Formula; Symmetry; Case; Method; Remark; Vacuum work function [eV]
orthorhombic TaTi; Cmmm, No. 65; (010) surface, 13.9 Å slab; DFT (PBEsol); -; 4.12
monoclinic ordered NiGe0.5Si0.5; P21/m, No. 11; (010) surface, 3.4 Å slab; DFT-LDA; -; 4.74
monoclinic SnZrSe4; P2/m, No. 10; two-dimensional (2D) nanosheet, 1L; PBE+D3(BJ); -; 5.82
orthorhombic MoZrP2; Imm2, No. 44; (010) surface, 5.1 Å slab; DFT (PBEsol); -; 4.32
InSbTe3; -; Pb-for-Sb substitution (Pb_Sb) in a sheet, Pb doping level: 14.3%; DFT (PBEsol); doubtful; 4.88
tetragonal NbP; I41md, No. 109; (110) surface, 3.5 Å slab; DFT (PBEsol); -; 4.35
CoGa3; P42/mnm; (100) surface, 6.3 Å film; DFT (PBE); -; 4.22
trigonal Al2CdPt; P-3m1, No. 164; (10-10) surface, 3.6 Å slab; DFT (PBEsol); -; 3.49
B19 IrW; Pmma, No. 51; (001) surface, 19.4 Å slab; DFT (PBE); -; 5.07
tetragonal ordered Zr0.5Ti0.5N; P4/mmm, No. 123; (110) surface, 8.9 Å slab; DFT (PBEsol); -; 2.48
CsCl-type OsTi; -; (110) surface, 10.8 Å slab; DFT (PBEsol); -; 4.78
monoclinic WNbS4; Cm, No. 8; two-dimensional (2D) nanosheet, 1L; DFT (PBE); -; 5.87
monoclinic CrMoSi2; P21, No. 4; (001) surface, 14.1 Å slab; RPBE; doubtful; 3.71
MnP-type WP; Pnma; (100) surface, 5.7 Å film; DFT (PBE); -; 5.05
TiSSe; -; P-for-S substitution (P_S) in a sheet, site fraction 1/12; DFT (PBEsol); -; 5.60
C14 Mg2Sr; -; (10-10) surface, 16.7 Å slab; DFT (PBE); -; 2.81
trigonal NiPdSeTe; P3m1, No. 156; (11-20) surface, 4.0 Å slab; DFT-LDA; -; 4.77
tetragonal Al2CuNi; P4/mmm, No. 123; (110) surface, 8.2 Å slab; DFT (PBE); -; 4.62
ordered TiSi0.5Ge0.5; -; (100) thin film, thickness ≈ 7 Å, indices referred to the ordered cell, V substituted for the outermost Ti; DFT (PBEsol); -; 4.47
TiSi; -; (010) film, about 9 Å thick; DFT-LDA; -; 4.16
monoclinic Al6As3SbP2; Cm, No. 8; (010) surface, 6.0 Å slab; DFT (PBE); doubtful; 4.84
TaGa3; I4/mmm; (100) surface, 5.7 Å film; DFT (PBEsol); -; 4.53
FeB-type HfSi; -; (100) surface, 6.8 Å slab; r2SCAN meta-GGA; -; 2.77
tetragonal Ir3V; I4/mmm, No. 139; (100) surface, 5.7 Å slab; r2SCAN meta-GGA; -; 5.05